Q: What does r2SCAN meta-GGA give for substitutional rhenium on the gallium site in ZnInGaO4 (indium gallium zinc oxide) (space group R3m, no. 160)?
A: The distance between Re and its nearest neighbor O in the +4 charge state is 1.79 angstrom, the Re off-site displacement, q = +4 is 0.00 angstrom, the distance between Re and its nearest neighbor O in the +3 charge state is 1.78 angstrom, the Re off-site displacement, q = +3 is 0.07 angstrom, the distance between Re and its nearest neighbor O in the +2 charge state is 1.87 angstrom and the Re off-site displacement, q = +2 is 0.01 angstrom.

Q: What does HSE06 hybrid DFT give for substitutional rhenium on the silicon site in quartz (silica) (space group P3221, no. 154)?
A: The distance between Re and its nearest neighbor O in the -1 charge state is 1.92 angstrom, the Re off-site displacement, q = -1 is 0.17 angstrom, the distance between Re and its nearest neighbor O in the -2 charge state is 1.85 angstrom, the Re off-site displacement, q = -2 is 0.72 angstrom, the distance between Re and its nearest neighbor O in the -3 charge state is 1.93 angstrom and the Re off-site displacement, q = -3 is 0.77 angstrom.